With r²SCAN, we obtain for tungsten aluminium boride MAB phase a calculated band gap of 0.00 eV.

Calculations on Sr2CdBr6 (R-3m) with r²SCAN yield a density of 3.98 g/cm³, an energy above competing phases of 63 meV/atom and a cohesive energy of 3.31 eV/atom.

Calculations on NaLi2YSb2 (P6_3/mmc) with HSE yield a volume of 25.0 Å³/atom.

Calculations on Zr4FeAl2 (Cmmm) with r²SCAN (remark: the magnetic order is undecided) yield a largest atomic moment of 2.81 μB, a magnetisation of 0.00 T, a size of the spin polarisation at Fermi level of 0.0 % and a lead of parallel spins over the best other order of -1 meV per magnetic atom.

With GGA-PBE, we obtain for K2NiO2 (Immm) a magnetic moment of 0.00 μB/atom.

Calculations on ordered MoSb0.25As0.75 (Pm) with r²SCAN yield a bulk modulus of 167 GPa.

Calculations on CsKSr2Cl6 (Pmc21) with r2SCAN+rVV10 yield a density of 2.84 g/cm³, an energy above competing phases of 39 meV/atom and a cohesive energy of 4.01 eV/atom.

With r²SCAN, we obtain for CsNaLi2(N3)4 (C2/m) a density of 2.39 g/cm³, an energy above competing phases of 101 meV/atom and a cohesive energy of 3.98 eV/atom.

Calculations on SrPtTe (F-43m) with GGA-PBE yield a density of 8.23 g/cm³, an energy above competing phases of 302 meV/atom, a cohesive energy of 4.08 eV/atom and a states at Fermi level of 0.04 per eV per atom.

With r2SCAN+rVV10, we obtain for Cs2CoFeSe4 (C2) a largest atomic moment of 3.32 μB, a magnetisation of 0.00 T and a lead of parallel spins over the best other order of -211.9 meV per magnetic atom.

With r2SCAN+U, we obtain for RaBaFeTeO6 (Cccm) a formation energy of -2.23 eV/atom.

With GGA-PBE, we obtain for B2 HfRu (Pm-3m) a magnetic moment of 0.00 μB/atom.

Calculations on LiSnTe2 (I4_1/amd) with r²SCAN yield a density of 5.68 g/cm³, an energy above competing phases of 35 meV/atom, a cohesive energy of 2.89 eV/atom and a states at Fermi level of 0.30 per eV per atom.

With r²SCAN, we obtain for calcium disulfate (C2) a volume of 14.8 Å³/atom.

Calculations on PtI3Cl (I-4) with r2SCAN+rVV10 yield a magnetic moment of 0.00 μB/atom.

With r²SCAN, we obtain for UHf2B4 (Immm) (no spin) a volume of 12.3 Å³/atom.